{"compound": "Ca₃SnTe₄", "space_group": "#123", "method": "r2SCAN + spin-orbit coupling", "remark": "The undoped crystal's own electrons and holes change the coefficient by 10 μV/K or more up to 10¹⁸ per cm³ at 900 K, and the second set's often at heavier doping and lower temperature too. Those values hang on the gap, and on giving electrons and holes the same relaxation time. r2SCAN usually makes a gap too narrow. HSE06 gives these bands a gap of 0.86 eV", "intrinsic Seebeck coefficient at 300 K with DOS scattering [uV/K]": 122}
{"compound": "alpha-Al₄SiC₄", "method": "HSE06 + spin-orbit coupling", "intrinsic Seebeck coefficient at 900 K with DOS scattering [uV/K]": -1056}